Computed values

- rhombohedral ZnCd3Se4 (R3m, #160): optB88-vdW mean atomic volume 28.0 Å³/atom
- hexagonal Ir6WZr (P-6m2, #187): HISS+SOC mean atomic volume 14.6 Å³/atom
- orthorhombic Zn2HgSeTe2 (Imm2, #44), +0.5% uniaxial strain along [010]: DFT (r2SCAN) mean atomic volume 28.8 Å³/atom
- trigonal RhIrSrSe6 (P312, #149): HISS mean atomic volume 23.0 Å³/atom
- monoclinic AlGaNSb (Cc, #9): DFT (LDA) mean atomic volume 17.4 Å³/atom
- tetragonal NbSe4 (P4/mcc, #124): MACE-MPA-0 (machine-learned potential) mean atomic volume 23.1 Å³/atom
- Li3PSSe3 (Cm): PET-OMat-S (machine-learned potential) mean atomic volume 22.5 Å³/atom
- rhombohedral Hg3Cd2Te5 (R3m, #160): MS-B86bl mean atomic volume 35.5 Å³/atom
- trigonal InCu2LaO4 (P-3m1, #164), +3% biaxial strain in the (0001) plane: HISS+SOC mean atomic volume 16.4 Å³/atom
- hexagonal PbLiN (P63mc, #186): DFT-PBEsol mean atomic volume 16.6 Å³/atom
- tetragonal KCsH2I4 (I422, #97), at 1 GPa: CHGNet 0.3.0 (machine-learned potential) mean atomic volume 36.5 Å³/atom
- hexagonal Nb2N (P63/mmc, #194): DFT (r2SCAN) mean atomic volume 13.6 Å³/atom